When KBaScSi<sub>2</sub>O<sub>7</sub> (P2<sub>1</sub>/m) is calculated with r2SCAN, the density is 3.88 g/cm³, the energy above competing phases is -25 meV/atom and the cohesive energy is 6.24 eV/atom. We ran r2SCAN on DyPtP (P-6m2) and found that its density is 11.39 g/cm³, its energy above competing phases is -72 meV/atom and its states at Fermi level is 0.36 per eV per atom. When TlZnBr<sub>3</sub> (P2<sub>1</sub>2<sub>1</sub>2<sub>1</sub>) is calculated with r2SCAN+rVV10, the density is 5.39 g/cm³, the energy above competing phases is 11 meV/atom and the cohesive energy is 2.69 eV/atom. We ran r2SCAN+rVV10 on indium(I) chloride (P4/nmm) and found that its density is 4.39 g/cm³, its energy above competing phases is 34 meV/atom and its cohesive energy is 2.96 eV/atom. Experiment gives InCl (P213) a cohesive energy of 2.95 eV per atom. Experiment gives InCl (cubic, P213) a density of 4.19 g/cm³ (298 K). We ran r2SCAN+rVV10 on LaAuC (C2/m) and found that its density is 9.41 g/cm³, its cohesive energy is 5.75 eV/atom and its states at Fermi level is 0.44 per eV per atom. We ran r2SCAN on NiRh<sub>3</sub>As<sub>2</sub> (P-4m2) and found that its density is 10.31 g/cm³, its energy above competing phases is 69 meV/atom, its cohesive energy is 4.86 eV/atom and its states at Fermi level is 0.45 per eV per atom. When Cs<sub>4</sub>Zr<sub>6</sub>SbTe<sub>11</sub> (Pm) is calculated with r2SCAN, the density is 5.25 g/cm³, the energy above competing phases is 37 meV/atom, the cohesive energy is 4.07 eV/atom and the states at Fermi level is 0.40 per eV per atom. We ran r2SCAN on Ca<sub>2</sub>IrBe (P-3m1) and found that its density is 5.19 g/cm³, its cohesive energy is 4.10 eV/atom and its states at Fermi level is 0.55 per eV per atom. We ran r2SCAN on lithium borocarbide (P6<sub>3</sub>/mmc) and found that its density is 2.17 g/cm³ and its cohesive energy is 5.58 eV/atom. When ZnNiSb<sub>2</sub>F<sub>16</sub> (P-1) is calculated with r2SCAN+rVV10, the density is 4.24 g/cm³, the energy above competing phases is 17 meV/atom and the cohesive energy is 3.60 eV/atom. When Sr2CuO2Cl (R-3m) is calculated with r2SCAN+rVV10, the density is 4.05 g/cm³, the energy above competing phases is 30 meV/atom and the cohesive energy is 4.92 eV/atom. We ran r2SCAN+rVV10 on Tl<sub>2</sub>BaXeSe<sub>2</sub> (R-3m) and found that its density is 5.79 g/cm³, its energy above competing phases is 44 meV/atom and its cohesive energy is 3.04 eV/atom. We ran r2SCAN on Sr2Sm8S9F10 (I4/mmm) and found that its density is 6.04 g/cm³ and its energy above competing phases is 17 meV/atom. We ran r2SCAN+rVV10 on Y<sub>3</sub>Ni<sub>2</sub>PdBi<sub>3</sub> (Pmm2) and found that its density is 9.07 g/cm³, its energy above competing phases is 63 meV/atom, its cohesive energy is 4.68 eV/atom and its states at Fermi level is 0.11 per eV per atom. When lead titanate (R-3) is calculated with r2SCAN, the density is 6.15 g/cm³, the energy above competing phases is 20 meV/atom and the cohesive energy is 5.73 eV/atom. As measured, PbTiO3 (perovskite, P4mm) has a density of 8.014 g/cm³ (from unit-cell volume). We ran rev-vdW-DF2 on Rb<sub>2</sub>Pt (Fm-3m) and found that its density is 5.07 g/cm³. When antiperovskite Ni<sub>3</sub>InN is calculated with r2SCAN+rVV10, the density is 9.05 g/cm³, the energy above competing phases is -74 meV/atom, the cohesive energy is 4.61 eV/atom and the states at Fermi level is 0.30 per eV per atom. When Rb<sub>2</sub>Li<sub>3</sub>InS<sub>4</sub> (P4<sub>2</sub>/nnm) is calculated with r2SCAN, the density is 3.07 g/cm³, the energy above competing phases is -23 meV/atom and the cohesive energy is 3.43 eV/atom. We ran r2SCAN on AcOF (F-43m) and found that its density is 8.25 g/cm³, its energy above competing phases is 39 meV/atom and its cohesive energy is 6.50 eV/atom. Experimentally, AcOF (CaF2 type, Fm-3m) has a density of 8.28 g/cm³ (X-ray density from lattice constants, X-ray diffraction). When ScNi<sub>4</sub>Cu (P-6m2) is calculated with r2SCAN, the density is 7.50 g/cm³, the energy above competing phases is 47 meV/atom, the cohesive energy is 4.65 eV/atom and the states at Fermi level is 0.90 per eV per atom. We ran r2SCAN+rVV10 on Cs<sub>2</sub>SnO<sub>2</sub> (Pnma) and found that its density is 4.99 g/cm³, its energy above competing phases is 5 meV/atom and its cohesive energy is 3.72 eV/atom. We ran r2SCAN on LaCuP (P6<sub>3</sub>/mmc) and found that its density is 6.45 g/cm³, its energy above competing phases is 86 meV/atom, its cohesive energy is 4.87 eV/atom and its states at Fermi level is 0.75 per eV per atom. When RaIr2Ge2 (I4/mmm) is calculated with r2SCAN+rVV10, the density is 11.38 g/cm³, the cohesive energy is 5.61 eV/atom and the states at Fermi level is 0.23 per eV per atom. We ran PBE on BaYBi (I4/mmm) and found that its density is 6.32 g/cm³, its energy above competing phases is 36 meV/atom, its cohesive energy is 3.59 eV/atom and its states at Fermi level is 0.93 per eV per atom.